Computed values

compound, space group, case, functional, remark, result, observed
rhombohedral NiO, "R-3m, rhombohedral", "neutral O self-interstitial (O_i), simulation box of 28 atoms", PBE, -, maximum spin magnetic moment on a single atom 1.316 μ_B, -
(010)-oriented TiSi2-type Ge2Ti surface, -, 6.4 Å thick film, MACE-MPA-0 (machine-learned potential), -, surface energy σ 1.35 J/m2, -
Br6Cs2Pt, -, "film with its surfaces parallel to the (110) planes, ca. 8 Å thick, in the ordered crystal's own setting, outermost Br sites occupied by Cl", PBE, -, average nearest-neighbor distance 2.709 Å; geometric thickness (center to center of the outermost atoms) 6.761 Å; nearest-neighbour separation between a substitutional atom and the host film 2.356 Å, -
monoclinic LiYO2, P21/c, "(010) surface, 6.1 Å film", PBE, -, theoretical minimum vertical band gap 2.901 eV, -
(0001)-oriented A-type O3Y2 surface, -, 17.3 Å thick film, BLYP, -, VBM depth below vacuum 5.95 eV, -
FeNi, -, "film with its surfaces parallel to the (001) planes, film thickness ca. 9 Å, Miller–Bravais indices {10-10} in the hexagonal parent, Mn substitution at the outermost Fe positions", PBEsol, -, average nearest-neighbor distance 2.444 Å; geometric thickness (center to center of the outermost atoms) 6.969 Å; nearest-neighbour separation between a substitutional atom and the host film 2.446 Å, -
tetragonal GePbSe2, "I41/amd, tetragonal", -, LDA (VWN), doubtful: it includes the strain energy of another functional's geometry, excess enthalpy over a mechanical mixture of I4/mmm PbSe and I4/mmm GeSe 53.29 meV/atom, -
(010)-oriented orthorhombic GePb3Sn2 surface, "Imm2, orthorhombic", 13.9 Å thick film, PBE+D3(BJ), doubtful, DOS within ~0.2 eV of EF 0.267 states/eV per atom, -
(010)-oriented monoclinic As2GaIn surface, "Cm, monoclinic", 10.5 Å thick film, PBE, -, surface energy σ 0.48 J/m2, -
(110)-oriented cubic GdS surface, "Fm-3m, cubic", 3.9 Å thick film, PBEsol, not the ground state, magnetic moment per atom 3.67 Bohr magnetons per atom, -
(11-20)-oriented trigonal BaO6SbTa surface, "P312, trigonal", 5.4 Å thick film, PBE, -, theoretical band gap Eg 2.58 eV, -
monoclinic Pb3S5Sn2, "C2/m, monoclinic", "substitutional Se impurity at the S site (Se_S) (site 1 of 3), 1 in every 15 substituted", LDA, doubtful: it includes the strain energy of another functional's geometry, ΔE_sub 0.25 eV, -
(11-20)-oriented trigonal CaSb2Zn2 surface, "P-3m1, trigonal", 6.6 Å thick film, PBEsol, -, average nearest-neighbor distance 2.740 Å; film thickness (nucleus to nucleus) 4.860 Å; smallest interatomic separation 2.632 Å, -
beta-Si3N4, P63/m, "(0001) surface, 4.4 Å film", PBEsol, -, surface energy σ 3.00 J/m2, Si3N4 (phase not stated): mean surface energy 1.8 J/m² (clean powder)
Al2InGa3As6, Cm, -, GFN1-xTB (tight binding), -, volume per atom 23.3 Å3/atom, -
wurtzite ZnO, P63mc, "(10-10) surface, 8.4 Å film", HSE06@PBE, -, electron affinity 4.60 eV, "electron affinity 4.6 eV (single crystal, (10-10) face, sputtered and annealed, extrapolated to time zero after annealing, ARUPS)"
BiI2LaO2, -, "substitutional Sn impurity at the Bi site (Sn_Bi) in a sheet, 1 in every 4 substituted", PBE+rVV10L, doubtful, electron work function 6.25 eV, -
orthorhombic MoReS4, "Pmma, orthorhombic", -, PBE+D3(BJ), -, volume per atom 17.0 Å3/atom, -
monoclinic IrO8Ru2Ti, "P2/m, monoclinic", -, PBE, -, volume per atom 10.8 Å3/atom, -
(11-20)-oriented hexagonal Mg4SSe3 surface, "P-6m2, hexagonal", 4.5 Å thick film, r²SCAN, -, VBM depth below vacuum 6.13 eV, -
GaAl4As5, I-4, "(100) surface, 13.5 Å film", HSE06, -, VBM depth below vacuum 5.30 eV, -
(11-20)-oriented rhombohedral NOTi2 surface, "R-3m, rhombohedral", 7.5 Å thick film, PBEsol, -, electron work function 3.16 eV, -
orthorhombic GeN4SiSn, "Imma, orthorhombic", "substitutional Ga impurity at the Ge site (Ga_Ge), 1 in every 4 substituted", r²SCAN, -, cell length a 5.895 Å; length of lattice vector b 5.935 Å; c 8.378 Å; average distance from the impurity site to the 6 nearest atoms 2.059 Å; relative variation of the volume per atom 0.575 %, -
orthorhombic La2S3Sc, "Immm, orthorhombic", -, SevenNet-l3i5 (machine-learned potential), -, volume per atom 22.7 Å3/atom, -
monoclinic CdPb2Se5SnZn, "Cm, monoclinic", -, PBE, -, mean interatomic distance between lead and its 6 nearest neighbouring atoms 3.105 Å; mean interatomic distance between tin and its 6 nearest neighbouring atoms 3.081 Å, -
BaCa5, C2/m, -, SevenNet-l3i5 (machine-learned potential), -, B0 14 GPa, -
MnVInB2, C2/m, -, PBE, doubtful, volume per atom 11.1 Å3/atom, -
spinel Cr2Se4Zn, -, "neutral vacancy on the Zn sublattice (V_Zn), simulation box of 28 atoms", LDA, -, total spin magnetic moment of the cell 22 μ_B; maximum spin magnetic moment on a single atom 3.243 μ_B, -
A15 GaNb3, "Pm-3n, cubic", "neutral vacancy on the Ga sublattice (V_Ga), Nb-rich environment, 32 atoms per supercell", MACE-MPA-0 (machine-learned potential), -, formation energy 2.55 eV, -
(11-20)-oriented rhombohedral ClIK2 surface, "R-3m, rhombohedral", 6.8 Å thick film, HSE06@PBE, -, electron affinity 1.43 eV, -
hexagonal Bi2Tl, "P6/mmm, hexagonal", "substitutional Ag impurity at the Tl site (Ag_Tl), 1 in every 12 substituted", PBE, -, ΔE_sub 0.54 eV, -
BN, F-43m, -, r2SCAN+rVV10, doubtful: it includes the strain energy of another functional's geometry, E_f -1.43 eV/atom, "formation enthalpy -266.8 kJ/mol, or -1.383 eV/atom (cubic (c-BN), 298 K, fluorine combustion calorimetry)"